Simulation summary

- AgMg₃Pd(PO₄)₃ (C2/c): r2SCAN+rVV10 shear modulus of elasticity 63 GPa, Young's modulus of elasticity 162 GPa
- Be4TeS3 (Pmn21): HSE06 with spin-orbit coupling where it matters, at 300 K hole density-of-states effective mass (HSE06) 0.72 m_0
- La₄Si₂O₇Se₃ (I4₁/amd): r2SCAN heat of formation -3.16 eV/atom
- Ca₃PbS₄ (Cmmm): r2SCAN+rVV10 atomic volume 23.8 Å³/atom
- MnRu₃ (P6₃/mmc): r2SCAN calculated band gap 0.00 eV
- Zr₂CO₂ (P-3m1): r2SCAN net spin moment 0.00 μ_B/atom
- Mg₄(CN₂)₃Cl₂ (P-3m1): r2SCAN+rVV10 density ρ 2.47 g/cc, energy relative to the most stable decomposition products 27 meV per atom, cohesive energy 5.17 eV/atom
- CeYN₂ (R-3m): r2SCAN density ρ 6.87 g/cc, energy relative to the most stable decomposition products 14 meV per atom, cohesive energy 6.23 eV/atom, density of states at the Fermi level 0.52 per eV per atom
- Zr₂₃Sn₈RuO₆₄ (P-42m): HSE06 calculated band gap including spin-orbit coupling 3.43 eV
- NaSr₂Si₂PN₆(100) surface (P2₁/c): r2SCAN ionisation energy 3.56 eV
- Be₂SnSiAs₄ (Pc): the study of doping limits (r2SCAN, against HSE06's band edges) p-type Fermi-level pinning energy above the valence-band maximum -0.61 eV, upper limit of the Fermi level under n-type doping, measured down from the CBM 0.23 eV
- LuAlTe₃ (Cmc2₁), neutral Te vacancy, in the tellurium-rich limit: HSE06+D3 E_form 3.25 eV